First-principles data

At the PBEsol, fully quasi-harmonic level, LiNbB4 (P6/mmm) shows a mean linear thermal expansion at 300 K in the full quasi-harmonic approximation by PBEsol of 9.3 10⁻⁶/K.
At the PBEsol level, Th3TlN (Pm-3m) shows a resistivity at 300 K of a square wire 8 nm wide of 34.5 μΩ cm.
According to r2SCAN+rVV10, NaInI2 (R-3m) has a volume of 37.0 Å³ per atom.
According to rev-vdW-DF2, zirconium(I) chloride (ZrCl) (P-3m1) has a formation energy of -1.39 eV per atom. In the lab, ZrCl (R-3m) shows a formation enthalpy of -63 kcal/mol, or -1.37 eV/atom (single crystal, 298.15 K).
According to phonons alone in r2SCAN, at 300 K, CaZn2 (Imma) has a mean free path of electrons at 300 K in r2SCAN of 7.9 nm.
According to phonons alone in PBEsol, at 300 K, ThSbSe (P4/nmm) has a mean free path of electrons at 300 K of 11.5 nm.
At the r2SCAN level, ScMgH4 (R-3m) shows a density of 2.27 g/cm³, an energy above competing phases of 50 meV/atom, a cohesive energy of 2.97 eV/atom and a states at Fermi level of 0.21 per eV per atom.
At the vdW-DF3-opt2 level, PbGe2S3 (Cmc2_1) shows a volume of 22.5 Å³ per atom.